Calculated properties

## corundum-type gallium(III) oxide, Y<sub>Ga</sub> defect
HSE06 results
minimum Y–O interatomic distance in charge state +2: 2.05 Å
displacement of Y from the lattice site in charge state +2: 0.40 Å
minimum Y–O interatomic distance in charge state 0: 2.10 Å
displacement of Y from the lattice site in charge state 0: 0.19 Å

## ZrSiO4 in I41/amd, Y on Si's site
r2SCAN results
remark: this charge state isn't settled
minimum Y–O interatomic distance in charge state +3: 2.02 Å
displacement of Y from the lattice site in charge state +3: 1.57 Å
minimum Y–O interatomic distance in charge state +2: 2.03 Å
displacement of Y from the lattice site in charge state +2: 1.36 Å
minimum Y–O interatomic distance in charge state 0: 2.02 Å
displacement of Y from the lattice site in charge state 0: 0.61 Å